First-principles data

r2SCAN with semicore states gives an O atom (bonded to 2 In and 1 Ga at 1.85 to 2.10 Å) in amorphous 3:2:1 indium-gallium-zinc oxide (pristine structure from quench run 5) (remark: such values missed their lab check; a learned potential made the glass) a ¹⁷O quadrupolar coupling constant C_Q of 5.58 MHz.
LAK on r2SCAN geometries predicts that an O atom (bonded to 1 Ga and 3 Zn; 3.34 Å from the defect) at an O vacancy (charge +2; the missing O was bonded to 2 In and 1 Zn; nearest metals In at 1.7 Å, In at 2.4 Å, Zn at 2.8 Å, Ga at 3.1 Å and Zn at 3.5 Å) in amorphous 2:1:2 indium-gallium-zinc oxide (remark: such values missed their lab check; a learned potential made the glass) has a ¹⁷O quadrupolar coupling constant C_Q of 1.74 MHz.
HSE06 on r2SCAN geometries gives an O atom (bonded to 1 In and 2 Ga; 2.84 Å from the defect) at interstitial H (charge -1; as a hydroxyl; nearest metals Ga at 2.3 Å, Ga at 2.5 Å, Ga at 2.5 Å, Ga at 2.9 Å and In at 3.3 Å) in amorphous 1:4:1 indium-gallium-zinc oxide (remark: such values missed their lab check; a learned potential made the glass; metals trap two of the electrons, and in HSE06 such forms are almost never as stable as charge +1; includes a lasting rearrangement of the glass) a ¹⁷O quadrupolar coupling constant C_Q of 6.68 MHz.
LAK on r2SCAN geometries predicts that an O atom (bonded to 2 In and 2 Ga at 1.86 to 2.33 Å) in amorphous 3:1:1 indium-gallium-zinc oxide (pristine structure from quench run 5) (remark: such values missed their lab check; a learned potential made the glass) has a ¹⁷O quadrupolar coupling constant C_Q of -2.82 MHz.
HSE06 on r2SCAN geometries gives an O atom (bonded to 3 Ga; 2.56 Å from the defect) at an O vacancy (charge 0; the missing O was bonded to 1 In and 2 Ga; nearest metals Ga at 1.6 Å, In at 1.7 Å, Ga at 2.8 Å, Ga at 3.2 Å and Ga at 3.6 Å) in amorphous 2:3:1 indium-gallium-zinc oxide (remark: such values missed their lab check; a learned potential made the glass; includes a lasting rearrangement of the glass) a ¹⁷O quadrupolar coupling constant C_Q of 3.64 MHz.
HSE06 on r2SCAN geometries gives an O atom (bonded to 4 In; to 3 In without the defect; 3.20 Å from the defect) at an O vacancy (charge 0; the missing O was bonded to 3 In and 1 Zn; nearest metals In at 1.7 Å, Zn at 1.9 Å, In at 2.5 Å, In at 2.6 Å and In at 3.2 Å) in amorphous 2:1:3 indium-gallium-zinc oxide (remark: such values missed their lab check; a learned potential made the glass; includes a lasting rearrangement of the glass) a ¹⁷O quadrupolar coupling constant C_Q of -2.57 MHz.
HSE06 on r2SCAN geometries gives an O atom (bonded to 3 In and 1 Zn; 3.41 Å from the defect) at an O vacancy (charge +2; the missing O was bonded to 1 In and 3 Zn; nearest metals Zn at 2.4 Å, Zn at 2.5 Å, Zn at 2.7 Å, Zn at 3.1 Å and In at 3.1 Å) in amorphous In-Zn oxide (In:Zn = 1:5) (remark: such values missed their lab check; a learned potential made the glass; includes a lasting rearrangement of the glass) a ¹⁷O quadrupolar coupling constant C_Q of -3.11 MHz.
LAK on r2SCAN geometries gives an O atom (bonded to 2 In and 2 Ga; 3.89 Å from the defect) at an O vacancy holding two H (charge +2; as one H on metal and a hydroxyl; the missing O was bonded to 2 In and 2 Ga; nearest metals Ga at 2.0 Å, In at 2.3 Å, Ga at 2.3 Å, In at 3.0 Å and In at 3.3 Å) in a-In-Ga-O (cation ratio In:Ga = 1:1) (remark: such values missed their lab check; a learned potential made the glass) a ¹⁷O quadrupolar coupling constant C_Q of -3.54 MHz.
r2SCAN with semicore states gives an O atom (bonded to 1 In and 2 Zn at 1.92 to 2.06 Å) in amorphous 5:1:6 indium-gallium-zinc oxide (pristine structure from quench run 5) (remark: such values missed their lab check; a learned potential made the glass) a ¹⁷O quadrupolar coupling constant C_Q of 4.80 MHz.
HSE06 on r2SCAN geometries gives an O atom (bonded to 3 Ga; 2.49 Å from the defect) at an O vacancy with one H 2.0 Å away (charge -1; as H on metal; the missing O was bonded to 2 Ga and 2 Zn; the metals nearest to the vacant site are Ga at 1.5 Å, Zn at 1.6 Å, Ga at 2.0 Å, Zn at 2.7 Å and Zn at 2.8 Å) in a-Ga-Zn-O (cation ratio Ga:Zn = 2:1) (remark: such values missed their lab check; a learned potential made the glass; metals trap two of the electrons; the sign means little, as η is near 1) a ¹⁷O quadrupolar coupling constant C_Q of -6.27 MHz.
LAK on r2SCAN geometries predicts that an O atom (bonded to 2 In and 1 Ga at 1.85 to 2.15 Å) in a-In-Ga-O (cation ratio In:Ga = 2:1) (pristine structure from quench run 5) (remark: such values missed their lab check; a learned potential made the glass) has a ¹⁷O quadrupolar coupling constant C_Q of 5.49 MHz.
DFT-r2SCAN predicts that an O atom (bonded to 2 In and 1 Ga; 3.48 Å from the defect) at an O vacancy holding one H (charge +1; as H on metal; the missing O was bonded to 4 In; nearest metals In at 2.0 Å, In at 2.2 Å, In at 2.4 Å, In at 2.6 Å and In at 3.3 Å) in a-In-Ga-O (cation ratio In:Ga = 3:1) (remark: such values missed their lab check; a learned potential made the glass) has a ¹⁷O quadrupolar coupling constant C_Q of 5.43 MHz and a quadrupole asymmetry parameter η of 0.65.
LAK on r2SCAN geometries predicts that an O atom (bonded to 2 In and 2 Zn; 3.22 Å from the defect) at interstitial H (charge +1; as a hydroxyl; nearest metals Zn at 2.4 Å, Zn at 2.4 Å, Zn at 2.6 Å, In at 2.6 Å and In at 2.9 Å) in amorphous In-Zn oxide (In:Zn = 1:3) (remark: such values missed their lab check; a learned potential made the glass) has a ¹⁷O quadrupolar coupling constant C_Q of -2.28 MHz.
LAK on r2SCAN geometries predicts that an O atom (bonded to 1 In and 3 Ga at 1.85 to 2.29 Å) in a-In-Ga-O (cation ratio In:Ga = 1:5) (pristine structure from quench run 8) (remark: such values missed their lab check; a learned potential made the glass; the sign means little, as η is near 1) has a ¹⁷O quadrupolar coupling constant C_Q of -2.93 MHz.
HSE06 on r2SCAN geometries predicts that an O atom (bonded to 3 Ga; to 3 Ga and 1 Zn without the defect; 3.06 Å from the defect) at an O vacancy (charge 0; the missing O was bonded to 2 Ga and 1 Zn; nearest metals Ga at 1.3 Å, Zn at 1.8 Å, Ga at 2.4 Å, Ga at 2.9 Å and Zn at 3.5 Å) in a-Ga-Zn-O (cation ratio Ga:Zn = 5:1) (remark: such values missed their lab check; a learned potential made the glass) has a ¹⁷O quadrupolar coupling constant C_Q of 3.93 MHz.
HSE06 on r2SCAN geometries gives an O atom (bonded to 3 Ga; 2.02 Å from the defect) at an O vacancy (charge 0; the missing O was bonded to 3 Ga; nearest metals Ga at 1.4 Å, Ga at 1.7 Å, Ga at 2.4 Å, Zn at 3.4 Å and Zn at 3.7 Å) in a-Ga-Zn-O (cation ratio Ga:Zn = 1:2) (remark: such values missed their lab check; a learned potential made the glass; includes a lasting rearrangement of the glass) a ¹⁷O quadrupolar coupling constant C_Q of 5.69 MHz.
DFT-r2SCAN gives an O atom (bonded to 2 In and 2 Zn; 3.52 Å from the defect) at interstitial H (charge +1; as a hydroxyl; nearest metals Zn at 2.3 Å, Zn at 2.3 Å, Zn at 2.6 Å, In at 2.6 Å and In at 2.8 Å) in a-In-Zn-O (cation ratio In:Zn = 1:1) (remark: such values missed their lab check; a learned potential made the glass; the sign means little, as η is near 1) a ¹⁷O quadrupolar coupling constant C_Q of -1.78 MHz and a quadrupole asymmetry parameter η of 0.95.
LAK on r2SCAN geometries predicts that an O atom (bonded to 3 In and 1 Zn; 3.90 Å from the defect) at interstitial H (charge -1; as H on metal; nearest metals In at 1.8 Å, In at 2.3 Å, In at 2.5 Å, In at 3.1 Å and In at 3.1 Å) in a-In-Zn-O (cation ratio In:Zn = 5:1) (remark: such values missed their lab check; a learned potential made the glass; usually not the lowest form at this charge; includes a lasting rearrangement of the glass) has a ¹⁷O quadrupolar coupling constant C_Q of 3.42 MHz.
LAK on r2SCAN geometries predicts that an O atom (bonded to 2 In and 1 Ga; 3.74 Å from the defect) at interstitial H (charge +1; as a hydroxyl; nearest metals Ga at 2.3 Å, In at 2.5 Å, Ga at 2.8 Å, In at 2.9 Å and Zn at 3.0 Å) in amorphous 5:1:3 indium-gallium-zinc oxide (remark: such values missed their lab check; a learned potential made the glass; includes a lasting rearrangement of the glass; the sign means little, as η is near 1) has a ¹⁷O quadrupolar coupling constant C_Q of -3.76 MHz.
HSE06 on r2SCAN geometries gives an O atom (bonded to 3 Ga; 2.95 Å from the defect) at an O vacancy holding one H (charge +1; as H on metal; the missing O was bonded to 3 Ga; nearest metals Ga at 1.7 Å, Ga at 2.1 Å, Ga at 2.3 Å, Ga at 3.3 Å and Ga at 3.3 Å) in amorphous Ga2O3 (remark: such values missed their lab check; a learned potential made the glass) a ¹⁷O quadrupolar coupling constant C_Q of 6.15 MHz.
HSE06 on r2SCAN geometries gives an O atom (of a hydroxyl; neighbours Zn at 1.99 Å (which has 4 O), In at 2.27 Å (6 O), In at 2.36 Å (6 O); H at 0.967 Å; 0.97 Å from the defect) at interstitial H (charge +1; as a hydroxyl; nearest metals Zn at 2.4 Å, In at 2.6 Å, In at 2.7 Å, Zn at 2.9 Å and Zn at 3.0 Å) in amorphous 1:1:2 indium-gallium-zinc oxide (remark: such values missed their lab check; a learned potential made the glass) a ¹⁷O quadrupolar coupling constant C_Q of -6.70 MHz and a quadrupole asymmetry parameter η of 0.19.
LAK on r2SCAN geometries predicts that an O atom (bonded to 1 In and 2 Ga; 3.93 Å from the defect) at an O vacancy holding one H (charge -1; as H on metal; the missing O was bonded to 3 In; nearest metals In at 1.9 Å, In at 2.2 Å, In at 2.2 Å, Zn at 3.5 Å and Zn at 3.5 Å) in amorphous 3:1:2 indium-gallium-zinc oxide (remark: such values missed their lab check; a learned potential made the glass; it may ionize in a larger cell; metals trap two of the electrons, and in HSE06 such forms are almost never as stable as charge +1; includes a lasting rearrangement of the glass) has a ¹⁷O quadrupolar coupling constant C_Q of 4.35 MHz.
DFT-r2SCAN predicts that an O atom (bonded to 1 In and 3 Zn; 3.70 Å from the defect) at interstitial H (charge +1; as a hydroxyl; nearest metals Zn at 2.2 Å, In at 2.5 Å, In at 2.7 Å, Zn at 2.8 Å and Zn at 2.9 Å) in a-In-Zn-O (cation ratio In:Zn = 1:2) (remark: such values missed their lab check; a learned potential made the glass) has a ¹⁷O quadrupolar coupling constant C_Q of 3.60 MHz and a quadrupole asymmetry parameter η of 0.69.
HSE06 on r2SCAN geometries predicts that an O atom (of a hydroxyl; neighbours Ga at 2.00 Å (which has 5 O), In at 2.19 Å (5 O), In at 2.40 Å (6 O); H at 0.986 Å; 0.99 Å from the defect) at interstitial H (charge +1; as a hydroxyl; nearest metals Ga at 2.5 Å, In at 2.6 Å, Ga at 2.6 Å, In at 2.7 Å and In at 2.9 Å) in amorphous In-Ga oxide (In:Ga = 1:2) (remark: such values missed their lab check; a learned potential made the glass) has a ¹⁷O quadrupolar coupling constant C_Q of -4.53 MHz and a quadrupole asymmetry parameter η of 0.84.